Calculated properties

When CuPdAg4 (Pmmm) is calculated with WC (remark: doubtful), the density of states within about 0.2 eV of the Fermi energy is 0.268 states/eV per atom. We ran OFR2 on NbO (Pm-3m) (+1% uniaxial strain along [111], other dimensions held) and found that its density of states within about 0.2 eV of the Fermi energy is 0.365 states/eV per atom, its strain energy is 1.416 meV/atom and its uniaxial stress (tension positive) is 4.017 GPa. We ran AM05 on Sr2Ag3 (Immm) (on the lattice of Sr2Pd3) and found that its density of states within about 0.2 eV of the Fermi energy is 0.502 states/eV per atom. When MnFe7 (Fm-3m) is calculated with TM, the density of states within about 0.2 eV of the Fermi energy is 1.055 states/eV per atom, the spin polarization ratio near the Fermi energy is -55.27 % and the max. atomic spin moment ms is 3.090 μ_B. We ran DFT (PBEsol) on V3W5 (Im-3m) (on the lattice of Nb3W5) and found that its density of states within about 0.2 eV of the Fermi energy is 0.673 states/eV per atom. When TaPdZn2 (P4/mmm) is calculated with rVV10, the density of states within about 0.2 eV of the Fermi energy is 0.409 states/eV per atom and the mean magnitude of the group velocity on the Fermi surface is 5.332 10⁵ m/s. When InBiO2 (R-3m) is calculated with optB86b-vdW, the density of states within about 0.2 eV of the Fermi energy is 0.147 states/eV per atom. We ran HSE06 hybrid DFT on Ca2O2Cl3 (C2/m) (-2% uniaxial strain along [100]) and found that its density of states within about 0.2 eV of the Fermi energy is 0.305 states/eV per atom. We ran r2SCAN meta-GGA on CrB-type CaSi (Cmcm) (-3% uniaxial strain along [100]) and found that its density of states within about 0.2 eV of the Fermi energy is 0.385 states/eV per atom, its mean magnitude of the group velocity on the Fermi surface is 4.176 10⁵ m/s, its direction-averaged ωp is 3.015 eV, its product of resistivity and electron mean free path, averaged over directions is 27.54 10⁻¹⁶ Ω m², its strain energy is 6.233 meV/atom and its uniaxial stress (tension positive) is -2.811 GPa. We ran LDA (VWN) on Co2NbSi3 (P-4m2) and found that its density of states within about 0.2 eV of the Fermi energy is 0.455 states/eV per atom. We ran r2SCAN meta-GGA on Sr2Pt3Sn (R-3m) (on the lattice of Sr2Rh3Sn) and found that its density of states within about 0.2 eV of the Fermi energy is 0.469 states/eV per atom, its direction-averaged ωp is 5.158 eV, its bare in-plane plasma frequency ωp,ab is 4.297 eV, its Drude plasma energy ħω_p along the c axis is 6.550 eV, its product of resistivity and electron mean free path, averaged over directions is 12.74 10⁻¹⁶ Ω m² and its basal-plane resistivity scaling figure of merit (ρ0λ) is 16.62 10⁻¹⁶ Ω m². When BaTeSe2 (P4mm) is calculated with r2SCAN meta-GGA (remark: doubtful: the k-points may have missed a band edge, or a crossing of bands), the density of states within about 0.2 eV of the Fermi energy is 0.014 states/eV per atom. When VWGe4 (C2/m) is calculated with HSE06 hybrid DFT, the density of states within about 0.2 eV of the Fermi energy is 0.294 states/eV per atom. We ran DFT (PBEsol) on CSi3 (P-4m2) and found that its density of states within about 0.2 eV of the Fermi energy is 0.157 states/eV per atom and its mean magnitude of the group velocity on the Fermi surface is 4.065 10⁵ m/s. When Hf6PtAl2 (P-62m) is calculated with vdW-DF-cx, the density of states within about 0.2 eV of the Fermi energy is 0.850 states/eV per atom. When LaPtNiAl (R3m) is calculated with DFT (PBEsol), the density of states within about 0.2 eV of the Fermi energy is 0.579 states/eV per atom, the mean magnitude of the group velocity on the Fermi surface is 4.593 10⁵ m/s, the Voigt–Reuss–Hill shear modulus is 34.83 GPa, the polycrystalline Young's modulus (Hill) is 93.36 GPa, the elastic modulus C11 is 168.9 GPa and the elastic modulus C12 is 68.21 GPa. When Co3TlAl2 (P4/mmm) (on the lattice of Co3GeAl2) is calculated with SCAN, the density of states within about 0.2 eV of the Fermi energy is 0.570 states/eV per atom. We ran r2SCAN meta-GGA on Mn2AlPb (I4mm) (on the lattice of Mn2AlGe) and found that its density of states within about 0.2 eV of the Fermi energy is 0.542 states/eV per atom and its mean magnitude of the group velocity on the Fermi surface is 2.218 10⁵ m/s. We ran AM05 on WAl3 (P4/mmm) (remark: doubtful) and found that its density of states within about 0.2 eV of the Fermi energy is 0.509 states/eV per atom and its mean magnitude of the group velocity on the Fermi surface is 5.727 10⁵ m/s. When Ag3Ga (Pm-3m) (+1.6% biaxial strain in the (111) plane) is calculated with WC+SOC, the density of states within about 0.2 eV of the Fermi energy is 0.325 states/eV per atom and the mean magnitude of the group velocity on the Fermi surface is 10.95 10⁵ m/s. We ran r2SCAN meta-GGA on SrHfAu2 (P4/mmm) and found that its density of states within about 0.2 eV of the Fermi energy is 0.658 states/eV per atom. When MnCu2Sb (Fm-3m) is calculated with HSE06 hybrid DFT, the density of states within about 0.2 eV of the Fermi energy is 0.363 states/eV per atom, the spin polarization ratio near the Fermi energy is -31.61 % and the max. atomic spin moment ms is 4.423 μ_B. We ran DFT (PBEsol) on CoGa2 (P4/mmm) (+2% biaxial strain in the (110) plane) and found that its density of states within about 0.2 eV of the Fermi energy is 0.557 states/eV per atom, its mean magnitude of the group velocity on the Fermi surface is 5.186 10⁵ m/s, its direction-averaged ωp is 5.753 eV, its product of resistivity and electron mean free path, averaged over directions is 9.254 10⁻¹⁶ Ω m², its strain energy is 8.409 meV/atom and its direction-averaged in-plane stress σip (positive for tension) is 4.526 GPa. When InB3PSb3 (Pmm2) is calculated with r²SCAN+rVV10, the density of states within about 0.2 eV of the Fermi energy is 0.235 states/eV per atom.